Simulation summary

At the PET-OMat-S (machine-learned potential) level, Ga5P2As2Sb (I-4m2, no. 119) shows an arithmetic mean of the Voigt and Reuss shear moduli of 37.19 GPa, a VRH-averaged elastic modulus E of 92.46 GPa, a second-order elastic constant C11 of 116.9 GPa, a second-order elastic constant C12 of 20.98 GPa, a second-order elastic constant C13 of 42.47 GPa and a second-order elastic constant C33 of 94.07 GPa.
At the PBEsol level, In6PSb4As (C2) shows an arithmetic mean of the Voigt and Reuss shear moduli of 22.77 GPa, a VRH-averaged elastic modulus E of 58.91 GPa, a highest Γ-point phonon frequency of the simulation cell of 292.5 cm-1, a ΔE_mix vs. C222 In6PAs5 and C222 In6PSb5 of 2.597 meV atom⁻¹, a ν (Hill average) of 0.294 and a Vickers hardness (empirical model) of 3.438 GPa.
At the MACE-MPA-0 (machine-learned potential) level, scandium indium telluride (Sc2InTe) (R3m, no. 160) shows an arithmetic mean of the Voigt and Reuss shear moduli of 26.88 GPa, a VRH-averaged elastic modulus E of 69.60 GPa, a second-order elastic constant C11 of 80.97 GPa, a second-order elastic constant C12 of 39.29 GPa, a second-order elastic constant C13 of 45.39 GPa and a second-order elastic constant C33 of 88.46 GPa.
At the SevenNet-l3i5 (machine-learned potential) level, intermetallic FeRh3Al2 (P4/mmm, no. 123) shows an arithmetic mean of the Voigt and Reuss shear moduli of 44.05 GPa, a VRH-averaged elastic modulus E of 118.6 GPa, a second-order elastic constant C11 of 201.2 GPa, a second-order elastic constant C12 of 154.2 GPa, a second-order elastic constant C13 of 107.6 GPa and a second-order elastic constant C33 of 118.0 GPa.
According to PBEsol, barium calcium palladium oxide (BaCaPdO4) (P2/m, no. 10) has an arithmetic mean of the Voigt and Reuss shear moduli of 44.30 GPa, a VRH-averaged elastic modulus E of 115.1 GPa, a highest Γ-point phonon frequency of the simulation cell of 500.9 cm-1, a ΔE_mix vs. Cmmm Ba2PdO4 and Cmmm Ca2PdO4 of -4.682 meV atom⁻¹, a ν (Hill average) of 0.299 and an aggregate compressional wave velocity V_P of 5.530 km s⁻¹.
According to rigid-ion Morse (force field), TiSiO4 (C2221, no. 20) has an arithmetic mean of the Voigt and Reuss shear moduli of 34.39 GPa, a VRH-averaged elastic modulus E of 93.30 GPa, a ν (Hill average) of 0.356, an aggregate compressional wave velocity V_P of 8.927 km s⁻¹, a shear sound speed (polycrystalline) of 4.216 km s⁻¹ and a Θ_D (elastic) of 520.2 K.
According to PET-MAD-S 1.6 (machine-learned potential), Sc2GeMoO8 (I-4, no. 82) has an arithmetic mean of the Voigt and Reuss shear moduli of 43.34 GPa, a VRH-averaged elastic modulus E of 119.9 GPa, a second-order elastic constant C11 of 316.1 GPa, a second-order elastic constant C12 of 146.1 GPa, a second-order elastic constant C13 of 94.09 GPa and a second-order elastic constant C33 of 254.8 GPa.
At the PET-OMAD-S (machine-learned potential) level, calcium gold arsenide (CaAuAs) (P-62m, no. 189) shows an arithmetic mean of the Voigt and Reuss shear moduli of 33.03 GPa, a VRH-averaged elastic modulus E of 86.92 GPa, a total energy with respect to the P63mc structure of 32.74 meV atom⁻¹, a ν (Hill average) of 0.316, an aggregate compressional wave velocity V_P of 3.810 km s⁻¹ and a shear sound speed (polycrystalline) of 1.977 km s⁻¹.
At the MACE-MPA-0 (machine-learned potential) level, Ga2SbS4 (I4/m, no. 87) shows an arithmetic mean of the Voigt and Reuss shear moduli of 14.71 GPa, a VRH-averaged elastic modulus E of 33.14 GPa, a second-order elastic constant C11 of 39.39 GPa, a second-order elastic constant C12 of -9.02 GPa, a second-order elastic constant C13 of 2.75 GPa and a second-order elastic constant C33 of 74.51 GPa.
According to PBEsol, calcium indium phosphide (CaIn2P2) (R-3m, no. 166) has an arithmetic mean of the Voigt and Reuss shear moduli of 36.63 GPa, a VRH-averaged elastic modulus E of 91.04 GPa, a second-order elastic constant C11 of 117.2 GPa, a second-order elastic constant C12 of 28.74 GPa and a second-order elastic constant C13 of 32.96 GPa.
According to PET-OMAD-S (machine-learned potential), rock-salt BaTe has an arithmetic mean of the Voigt and Reuss shear moduli of 15.68 GPa, a VRH-averaged elastic modulus E of 40.08 GPa, a second-order elastic constant C11 of 72.89 GPa, a second-order elastic constant C12 of 8.63 GPa, a second-order elastic constant C44 of 9.27 GPa and a highest Γ-point phonon frequency of the simulation cell of 98.98 cm-1.
According to PET-OMAD-S (machine-learned potential), scandium nitride (Sc3N2) (P-3m1, no. 164) has an arithmetic mean of the Voigt and Reuss shear moduli of 64.76 GPa, a VRH-averaged elastic modulus E of 165.8 GPa, a second-order elastic constant C11 of 272.6 GPa, a second-order elastic constant C12 of 68.85 GPa, a second-order elastic constant C13 of 53.77 GPa and a second-order elastic constant C33 of 235.1 GPa.